Simulation summary

Calculations on Mg2Zn2STe3 (space group Pmm2) with r2SCAN+D4 yield a static permittivity of 8.9.
With GGA-PBEsol, we obtain for InN5Sc2Y2 (space group Immm, #71) a hole mass (harmonic mean over directions) of 0.427 m_e, a shear modulus (Hill average) of 123.1 GPa, a Young's modulus (Hill average) of 301.9 GPa, a Poisson's ratio (Hill average) of 0.226 and a longitudinal speed of sound in a polycrystal of 7.682 km/s.